DFT results

amorphous SiO2 with 4.1 × 10¹⁴ F atoms/cm², etch step (*O)SiF3 + HF(g) + NH3(g) → *OH + NH3(g) + SiF4(g) (HF breaking the last Si-O back bond, with NH3 as the proton's relay; once the site has reacted with 1 HF), at the Si that starts bonded to F at 1.56, F at 1.57, F at 1.57 and O at 1.61 Å, whose 1.61 Å bond breaks, 1.45 nm² cell by r²SCAN+rVV10 (remark: one patch of a glass that a learned potential made; one site of one small amorphous model; the saddle covers only a later part of the step; the surface is metastable, as it has a lower form; charges from the smooth valence density) → Bader charge of the reacting O atom at the transition state -1.50 e, Bader charge of the reacting Si atom at the transition state 3.29 e, Bader charge of the reacting F atom at the transition state -0.84 e, Bader charge of the reacting N atom at the transition state -1.31 e